Computed values

- vanadium nitride VN in I41md, no. 109, temperature: 300 K: DFT-r2SCAN frequency below which heat is carried (50%) 218 cm-1, frequency below which heat is carried (90%) 385 cm-1
- magnesium gallium selenide MgGa2Se4 in R-3m, no. 166, temperature: 300 K: r²SCAN+rVV10 lattice thermal conductivity (a) 12 W/(m K), lattice thermal conductivity (b) 12 W/(m K), lattice thermal conductivity (c) 1.9 W/(m K)
- ordered Sr0.625Ca0.375Te in R-3m, no. 166: r²SCAN+rVV10 mean phonon frequency (Sr) 110 cm-1, mean phonon frequency (Ca) 150 cm-1, mean phonon frequency (Te) 91 cm-1
- ThNCl in P4/nmm, at 300 K: DFT-r2SCAN median speed (heat carriers along the best direction) 2.2 km/s, median lifetime (heat carriers along the best direction) 7.3 ps